DFT results

| Crystal | Space group | Case | Method | Remark | Result |
|---|---|---|---|---|---|
| face-centered cubic Ni | - | - | PBEsol+DMFT | - | largest lasting moment of a d shell in the paramagnet 0.314 μB; largest instantaneous moment of a d shell 1.039 μB |
| La2Mn2O3Se2 | I4/mmm | (100) surface, 4.0 Å film | PBEsol+DMFT | not the ground state | largest lasting moment of a d shell in the paramagnet 4.806 μB; largest instantaneous moment of a d shell 4.827 μB |
| alpha-GeTe | R3m, rhombohedral | chromium-on-germanium substitution, dopant: Cr, 3.7% | PBEsol+DMFT | - | largest lasting moment of a d shell in the paramagnet 4.415 μB; largest instantaneous moment of a d shell 4.487 μB |
| Ba2MnB2O6 | C2/m, monoclinic | - | PBEsol+DMFT | not the ground state | largest lasting moment of a d shell in the paramagnet 4.860 μB; largest instantaneous moment of a d shell 4.874 μB |
| Mn2Ga2Sn | P-3m1 | (0001) surface, 14.9 Å film | PBEsol+DMFT | - | largest lasting moment of a d shell in the paramagnet 2.822 μB; largest instantaneous moment of a d shell 3.145 μB |
| TiAl5 | Cmmm | - | PBEsol+DMFT | - | largest lasting moment of a d shell in the paramagnet 0.192 μB; largest instantaneous moment of a d shell 1.675 μB; mass enhancement of the quasiparticles 1.087 |
| Ti3In | I4/mmm, tetragonal | - | PBEsol+DMFT | - | largest lasting moment of a d shell in the paramagnet 0.229 μB; largest instantaneous moment of a d shell 1.684 μB; mass enhancement of the quasiparticles 1.258 |
| Cu3Au-type VPt3(311) surface | - | film thickness 4.7 Å | PBEsol+DMFT | - | largest lasting moment of a d shell in the paramagnet 0.585 μB; largest instantaneous moment of a d shell 1.968 μB; mass enhancement of the quasiparticles 1.312 |
| FeCoB | Ima2, orthorhombic | - | PBEsol+DMFT | - | largest lasting moment of a d shell in the paramagnet 1.317 μB; largest instantaneous moment of a d shell 2.105 μB; mass enhancement of the quasiparticles 2.382 |
| Fe2GaAl | Pm-3m, cubic | copper-on-gallium substitution (site 1 of 2), 1 out of 8 | PBEsol+DMFT | - | largest lasting moment of a d shell in the paramagnet 1.160 μB; largest instantaneous moment of a d shell 2.008 μB |
| Mn23C6 | Fm-3m, cubic | - | PBEsol+DMFT | - | largest lasting moment of a d shell in the paramagnet 1.084 μB; largest instantaneous moment of a d shell 2.297 μB |
| LiCrP2O7 | P2_1, monoclinic | arsenic-on-oxygen substitution (site 1 of 7), 1 out of 28 | PBEsol+DMFT | - | largest lasting moment of a d shell in the paramagnet 2.952 μB; largest instantaneous moment of a d shell 3.076 μB |
| ZrTaO4 | P-1 | V substituting for Zr, 1 in 6 | PBEsol+DMFT | - | largest lasting moment of a d shell in the paramagnet 2.890 μB; largest instantaneous moment of a d shell 2.986 μB |
| CoPt3(110) surface | Pmmm, orthorhombic | film thickness 6.6 Å | PBEsol+DMFT | - | largest lasting moment of a d shell in the paramagnet 1.777 μB; largest instantaneous moment of a d shell 1.998 μB |
| Co2AgCu(11-20) surface | R-3m, rhombohedral | film thickness 5.2 Å | PBEsol+DMFT | - | largest lasting moment of a d shell in the paramagnet 1.682 μB; largest instantaneous moment of a d shell 1.876 μB; mass enhancement of the quasiparticles 5.849 |
| Zr2CoPt3Si4 | P-4m2 | - | PBEsol+DMFT | - | largest lasting moment of a d shell in the paramagnet 0.280 μB; largest instantaneous moment of a d shell 1.387 μB |
| GeCr2VSe6 | R3, rhombohedral | - | PBEsol+DMFT | - | largest lasting moment of a d shell in the paramagnet 3.274 μB; largest instantaneous moment of a d shell 3.498 μB |
| RhCoP(100) surface | P4/nmm, tetragonal | film thickness 8.8 Å | PBEsol+DMFT | - | largest lasting moment of a d shell in the paramagnet 0.392 μB; largest instantaneous moment of a d shell 1.443 μB; mass enhancement of the quasiparticles 1.416 |
| LiFeW2O8 | C2/c, monoclinic | nickel-on-iron substitution, 1 out of 4 | PBEsol+DMFT | not the ground state | largest lasting moment of a d shell in the paramagnet 4.658 μB; largest instantaneous moment of a d shell 4.692 μB |
| Cr3GaHfSe8 | R3m | neutral Se vacancy (next to 3 Cr), 26-atom cell | PBEsol+DMFT | - | largest lasting moment of a d shell in the paramagnet 3.760 μB; largest instantaneous moment of a d shell 3.904 μB |
| HfFePtAl | F-43m, cubic | neutral vacancy on the hafnium sublattice, 32-atom host supercell | PBEsol+DMFT | - | largest lasting moment of a d shell in the paramagnet 2.413 μB; largest instantaneous moment of a d shell 2.624 μB |
| NbSe2Cl2 | P-1, triclinic | tungsten-on-niobium substitution, 1 out of 6 | PBEsol+DMFT | - | largest lasting moment of a d shell in the paramagnet 0.065 μB; largest instantaneous moment of a d shell 1.582 μB |
| Cr3Au5 | Cmmm | Cu substituting for Cr (8-fold site), 16.7% Cu | PBEsol+DMFT | not the ground state | largest lasting moment of a d shell in the paramagnet 4.483 μB; largest instantaneous moment of a d shell 4.545 μB |
| TiW3N4 | Imm2, orthorhombic | neutral nitrogen self-interstitial, 32-atom host supercell | PBEsol+DMFT | - | largest lasting moment of a d shell in the paramagnet 0.059 μB; largest instantaneous moment of a d shell 1.452 μB |
| La2Co3CuAs4 | P-4m2 | Al substituting for As (site 2 of 3), 25% Al | PBEsol+DMFT | - | largest lasting moment of a d shell in the paramagnet 0.785 μB; largest instantaneous moment of a d shell 1.550 μB |
| VMo2S4 | P-1, triclinic | tungsten-on-molybdenum substitution, 1 out of 8 | PBEsol+DMFT | doubtful: the cells may differ in a second way, such as a distortion that only some of them made, so their differences needn't come from the stated change | largest lasting moment of a d shell in the paramagnet 2.207 μB; largest instantaneous moment of a d shell 2.610 μB |
| Hf10VSnSb4 | C2, monoclinic | tungsten-on-hafnium substitution (6-fold site), 1 out of 20 | PBEsol+DMFT | - | largest lasting moment of a d shell in the paramagnet 0.472 μB; largest instantaneous moment of a d shell 1.947 μB |
| MnZnTi2O6 | R3, rhombohedral | - | PBEsol+DMFT | - | largest lasting moment of a d shell in the paramagnet 4.778 μB; largest instantaneous moment of a d shell 4.801 μB |
| VSi2 | I4/mmm, tetragonal | tin-on-silicon substitution, 1 out of 18 | PBEsol+DMFT | - | largest lasting moment of a d shell in the paramagnet 0.177 μB; largest instantaneous moment of a d shell 1.843 μB |
| Cr2ZnC | R-3m | (11-20) surface, 5.6 Å film | PBEsol+DMFT | - | largest lasting moment of a d shell in the paramagnet 3.383 μB; largest instantaneous moment of a d shell 3.638 μB |
| ZrCrGe(10-10) surface | P-62m, hexagonal | film thickness 5.8 Å | PBEsol+DMFT | - | largest lasting moment of a d shell in the paramagnet 3.709 μB; largest instantaneous moment of a d shell 3.913 μB |
| ScCrO3(001) surface | Pnma, orthorhombic | film thickness 10.0 Å | PBEsol+DMFT | not the ground state | largest lasting moment of a d shell in the paramagnet 2.874 μB; largest instantaneous moment of a d shell 3.027 μB |